formula & space group & system & functional & basal-plane resistivity due to electron-phonon scattering at 300 K [μΩ cm] & phonon-limited electrical resistivity ρc at 300 K [μΩ cm] & electron-phonon mass enhancement parameter λ & electron mean free path λ (300 K) [nm] \\
\hline
BaSrAu2 & P4/mmm & - & r²SCAN & 21.94 & 22.76 & 0.425 & 6.647 \\
YAgCu & I4mm & - & r²SCAN & 13.24 & 15.82 & 0.249 & 11.56 \\
YTa2Ge2 & I4/mmm & - & r²SCAN & 9.764 & 37.20 & 0.194 & 16.35 \\
Ru2GaAl & P4/mmm & in the Co2GaAl lattice & GGA-PBEsol & 4.893 & 4.979 & 0.288 & 11.77 \\